Crystal, Space group, System, Theory, Remark, Work function [eV]
nickel selenide (NiSe), P6₃/m, "(0001) surface plane, slab thickness = 5.6 Å", GAM, -, 4.9
Mn₄UP₂(100) surface, P4₂/mnm, slab thickness = 10.4 Å, LDA, "doubtful: the cells may be in different spin or electronic states, so their differences needn't come from the stated change", 4.8